{"compound": "Al(N(CH3)2)2Cl adsorbed on Al-terminated θ-CuAl2(001)", "method": "rev-vdW-DF2", "shortest bond from adsorbate Al to surface Al [Å]": 2.63, "shortest bond from adsorbate N to surface Al [Å]": 2.01, "longest Al-N bond length within the adsorbate [Å]": 1.96, "longest C-N bond length within the adsorbate [Å]": 1.49, "Al-Cl bond length within the adsorbate [Å]": 2.16}